Calculated properties

Mo2SSe3, 2D sheet, under an in-plane biaxial strain of +1.5% by r2SCAN (remark: doubtful) → ionization energy 5.83 eV
Al2BN3, 2D sheet, under an in-plane biaxial strain of +1% by PBE+D3 → ionization energy 5.36 eV
zirconium selenide (ZrSe2), 2D sheet by optB88-vdW → ionization energy 5.83 eV
hafnium selenide (HfSe2), 2D sheet by BLYP → ionization energy 6.15 eV